Task: estimate the DFT-r2SCAN result for Ge2Pd2Pt3 (C2/m).
Answer: E_form -0.34 eV per atom

Q: What does DFT-r2SCAN give for Ge2Pd2Pt (Cmc21)?
A: The E_form is -0.41 eV per atom.

Q: What does r2SCAN+rVV10 give for Cl4I2Rb2Ru (C2/m)?
A: The E_form is -1.31 eV per atom.

Task: estimate the r2SCAN+rVV10 result for Ta2ReSeS5 (Cm).
Answer: E_form -1.04 eV per atom

Q: What does DFT-r2SCAN give for BMg (Fmmm)?
A: The E_form is -0.12 eV per atom.

Task: estimate the r2SCAN+rVV10 result for NbS4Se2W2 (R3m).
Answer: E_form -0.89 eV per atom

Q: What does r2SCAN+rVV10 give for Ce2K3Se6V (C2/m)?
A: The E_form is -1.70 eV per atom.

Task: estimate the r2SCAN+rVV10 result for C17H11ClO2 (P21).
Answer: E_form -0.07 eV per atom